DFT results

Tl₅Cl₂Br₃ in C2/m, #12 by optB88-vdW (remark: doubtful) -> effective mass of electrons 0.33 m_0
Ba₂Sn₃O₈ in C2/m, #12 by PBEsol -> effective mass of electrons 0.37 m_0
CsK₂Ac₃Te₆ in C2/m, #12 by PBEsol (remark: doubtful) -> effective mass of electrons 0.48 m_0
TaPtAl in F-43m by PBEsol -> effective mass of electrons 0.14 m_0
Na₄Sn₂Se₃STe₂ in P1, #1 by HSE06 -> effective mass of electrons 0.39 m_0
Cs₄H₄S₂TeSe in Cm, #8 by BLYP -> effective mass of electrons 0.42 m_0
Rb₃Cr₃SeS₅ in Cm, #8 by r2SCAN (remark: doubtful) -> effective mass of electrons 0.56 m_0
Ga₄AlN₅ in R3m, #160 by PBEsol -> effective mass of electrons 0.19 m_0
As2OSeS in P1 by HSE06+D3(BJ) -> effective mass of electrons 0.24 m_0
ZnPb₃S₃Se in R3m, #160 by BEEF-vdW (remark: doubtful) -> effective mass of electrons 0.33 m_0
LiMgRhH6 in F-43m by PBEsol -> effective mass of electrons 0.48 m_0
Cs2PdH2 in I4/mmm by PBEsol -> effective mass of electrons 0.35 m_0
In₂CS in I4̄2d, #122 by LDA -> effective mass of electrons 0.09 m_0
Rb₂Na₂HfTe₄ in C222, #21 by PBEsol -> effective mass of electrons 1.09 m_0
SrPbBr₂Cl₂ in P4̄m2, #115 by r2SCAN -> effective mass of electrons 0.48 m_0
Pb₄HgSe₃Te₂ in R3m, #160 by r2SCAN -> effective mass of electrons 0.21 m_0
Y3Sc2GaN6 in Cmmm by r2SCAN (remark: doubtful) -> effective mass of electrons 0.25 m_0
CdZn₂S₃ in I4̄m2, #119, +1.5% biaxial strain in the (001) plane by AM05+U -> effective mass of electrons 0.17 m_0
CsLiZnTe₂ in I4̄m2, #119 by rSCAN -> effective mass of electrons 0.21 m_0
Al₂CO in P4̄m2, #115 by PBEsol -> effective mass of electrons 0.26 m_0
K2ScSbS4 in P2/m by PBEsol -> effective mass of electrons 0.81 m_0
KAlS₂ in P4̄m2, #115 by LDA -> effective mass of electrons 0.30 m_0
Hg2Mg3S3Te2 in R3m by HSE06 -> effective mass of electrons 0.14 m_0
NbIrSi in F4̄3m, #216 by HSE06 -> effective mass of electrons 0.24 m_0
NaLiGa₂Te₄ in I4̄, #82 by r2SCAN+D3(BJ) -> effective mass of electrons 0.59 m_0
Ag₂GaScS₄ in I4̄, #82 by LDA -> effective mass of electrons 0.86 m_0
MgPdO₃ in P6₃22, #182 by PBEsol (remark: doubtful) -> effective mass of electrons 1.62 m_0
FrCsPb2F6 in Fm-3m by PBEsol+SOC -> effective mass of electrons 0.35 m_0
LiSrCuCl₆ in P312, #149 by r2SCAN -> effective mass of electrons 2.69 m_0
ZnGa₂O₄ in Cmcm, #63 by PBEsol+D3 -> effective mass of electrons 0.20 m_0
HgZn3SeTe3 in Pmm2 by PBEsol -> effective mass of electrons 0.05 m_0
GaAl₄P₂As₃ in I4̄m2, #119 by LDA (remark: doubtful) -> effective mass of electrons 0.36 m_0